We ran PET-OMat-S (machine-learned potential) on a B2 iron monoaluminide(110) slab (film thickness 8.0 Å) and found that its surface energy per unit area is 1.84 J m⁻².
When a neutral vacancy on the tellurium sublattice (V_Te) (site 3 of 5) in WMo₃Se₃Te₅ (Pm) (24-atom supercell, elemental reference states) is calculated with r2SCAN+rVV10 (remark: doubtful: it includes the strain energy of another functional's geometry), the formation energy E_f is 2.62 eV.
When LaY₃O₆ (P3m1) is calculated with HSE06+D3(BJ), the computed lowest direct bandgap is 5.864 eV.
We ran SevenNet-0 (machine-learned potential) on NaYSeS (Cm) and found that its polycrystalline shear wave velocity is 2.431 km s⁻¹ and its elastic Debye temperature θD is 277.0 K.